According to r2SCAN+rVV10 with HSE06 band edges, MgTe(10-10) deposited on cubic C(111) has a valence offset (film less substrate) of 1.23 eV and a conduction offset (film less substrate) of -0.96 eV.
At the r2SCAN with HSE06 band edges level, largely disordered Ca/amorphous HfO2, interfacial oxygen 2 nm⁻² (remark: a learned potential made the glass; doubtful) shows a hole barrier of 4.702 eV.
At the DFT-r2SCAN level, ScAu on diamond(001) shows an interface energy of 2.44 J/m².
According to DFT-r2SCAN, ScPd2Ga on SiGe(110) has an interface energy of 0.49 J/m².
According to r2SCAN+rVV10, P63/mmc YCuO2(10-10) on Pnma Ca3AsN(110) has a work of separation of 1.12 J/m², a shortest distance across of 1.83 Å and an interface dipole of 0.89 eV.
According to r2SCAN+rVV10, CaIn2P2(10-10) with a LuS(100) overlayer has a shortest distance across of 2.71 Å and an interface dipole of -1.10 eV.
At the r2SCAN+rVV10 level, MnF2(100) with a CaSc2O4(001) overlayer shows a work of separation of 1.02 J/m², a shortest distance across of 2.04 Å and an interface dipole of -1.13 eV.
At the DFT-r2SCAN level, crystalline Cu3Ni/amorphous ZrO2, interfacial oxygen 2 nm⁻² (remark: a learned potential made the glass; this method failed its lab check) shows an effective work function of 4.947 eV.
At the r2SCAN+rVV10 level, GeSe(100) with a HgCdTe2(100) [zincblende (110)] overlayer shows a work of separation of 0.25 J/m², a shortest distance across of 3.22 Å and an interface dipole of -0.19 eV.
At the r2SCAN with HSE06 band edges level, WSi2 in contact with AlGaN2(10-10) (remark: this method failed its lab check) shows an electron barrier of 1.42 eV and a hole barrier of 2.77 eV.
According to r2SCAN+rVV10, t-HfO2(001) with a LaCuO3(01-12) overlayer (remark: this method failed a lab check: work of separation) has a work of separation of 1.84 J/m².
According to DFT-r2SCAN, Ir3In/amorphous HfO2 (remark: a learned potential made the glass; this method failed a lab check: effective work function on HfO₂) has an effective work function of 4.320 eV.